compound & symmetry & method & result \\
\hline
Tl$_{3}$NaCl$_{6}$ & P2$_{1}$/c, #14 & r2SCAN+rVV10 & nearest neighbours (Tl–Cl) 2.60 Å; nearest neighbours (Na–Cl) 2.73 Å \\
Sr3GeCl2 & Immm & r2SCAN+rVV10 & electrons per atom (filled shells, Ge 4s) 1.7; band centre from the valence band top (filled shells, Ge 4s) -7.42 eV; electrons per atom (filled shells, Ge 4p) 4.5; band centre from the valence band top (filled shells, Ge 4p) -1.11 eV; electrons per atom (filled shells, Cl 3p) 5.8; band centre from the valence band top (filled shells, Cl 3p) -6.54 eV \\
CdPdBr5 & C2/c & r2SCAN+rVV10 & permittivity at 633 nm (ε1) 4.5; permittivity at 633 nm (ε2) 4.7 \\
TlCs$_{2}$SbCl$_{6}$ & Fm$\bar{3}$m, #225 & r2SCAN+rVV10 shifted to the HSE06 gap & direct absorption at 589 nm 4.0 per μm; efficiency of an ideal solar cell 0.5 μm thick by direct absorption 24.9 % \\
In$_{2}$Cu$_{2}$Mg & Pmmn, #59 & r2SCAN & interband ε2 (0.5 eV) 28; interband ε2 (0.75 eV) 26; interband ε2 (1 eV) 22; interband ε2 (1.25 eV) 20; interband ε2 (1.5 eV) 18; interband ε2 (2 eV) 20 \\
C$_{9}$H$_{11}$N$_{3}$O$_{2}$S & Cc, #9 & r2SCAN+rVV10 & mean electron effective mass 5.60 m_e \\
Ga$_{3}$MnCa$_{2}$ & Cmcm, #63 & r2SCAN & plasma frequency 2.83 eV; rms Fermi velocity 4.62 ×10⁵ m/s; resistivity times mean free path 29.6 ×10⁻¹⁶ Ω m²; lowest plasma frequency 1.13 eV; highest plasma frequency 3.74 eV; resistivity times mean free path along best axis 18.2 ×10⁻¹⁶ Ω m² \\
CuHf$_{2}$BaAs$_{4}$ & Cmcm, #63 & r2SCAN & volume 22.8 Å³/atom \\
Sn$_{3}$Zn$_{2}$Ba$_{3}$ & Cmcm, #63 & r2SCAN & interband ε2 (0.5 eV) 6.3; interband ε2 (0.75 eV) 12; interband ε2 (1 eV) 18; interband ε2 (1.25 eV) 22; interband ε2 (1.5 eV) 22; interband ε2 (2 eV) 25 \\
UAgF$_{6}$ & R$\bar{3}$, #148 & HSE06 & sizes of the largest moments within atomic spheres (U) 0.87 μB \\
NiSrC & P4/nmm, #129 & r2SCAN+rVV10 & unscreened plasma energy of free electrons 3.73 eV; least unscreened plasma energy over polarisations 1.35 eV; lowest plasmon 8.18 eV; plasmonic quality −ε1/ε2 at 633 nm 0.80; sunlight absorbed by an opaque piece 45 %; daylight through a 10 nm film 50 % \\
Zn$_{2}$Cu$_{2}$Ca & I4/mmm, #139 & r2SCAN & volume 17.2 Å³/atom \\